DFT results

We ran GW (G0W0@r²SCAN) on monoclinic Na<sub>2</sub>YBiTe<sub>4</sub> (P2/m, No. 10) and found that its calculated band-gap energy is 2.16 eV.
We ran r2SCAN on tetragonal VZrTa<sub>2</sub>Ge<sub>2</sub> (I4mm, No. 107) and found that its mean density of states in a window of roughly ±0.2 eV centred on E<sub>F</sub> is 0.441 states/eV per atom.